Simulation summary

Formula & System & Functional & Remark & Energy of adsorption before reaction, with negative values for bound states [eV] & Energy change on going from the separated reactants to the product [eV] \\
\hline
hydroxylated (101) surface of α-cristobalite SiO2, 4.9 OH nm⁻², all single silanols & reaction O-Si(OEt)3* + O3 → O-Si(OEt)2(OCHMe-OOOH)* (oxidant's insertion; following O-H* + Si(OEt)4 → O-Si(OEt)3* + EtOH; the grafted Si is bonded to one O of the surface), 1.63 nm² surface cell & rev-vdW-DF2//r²SCAN+rVV10 & not checked against measurements & -0.28 & -2.25 \\